First-principles data

According to B3LYP-D4/C-PCM, the reaction intermediate for Ga–N bond cleavage by F⁻ in GaF2(H2O)-NHGa(OH)2(H2O) (GaN cluster model) in aqueous solution (3 further explicit waters, etchant at 1 mol/L, a path on which the metal first binds the new group; at this point: with the bond whole and a new group other than water on the metal) has a Ga-N bond distance (bond to the leaving group) of 2.046 Å.